formula	system	method	⟨d(C–O)⟩ over 2 O neighbors of the defect C [Å]	⟨d(Si–O)⟩ over 2 O neighbors of the defect Si [Å]
ferroelectric orthorhombic HfO2	Si–C defect pair (Si_Hf–C_O), charge state +4, 4-fold coordinated O site, C1 symmetry	PBEsol at r2SCAN's lattice	1.283	1.677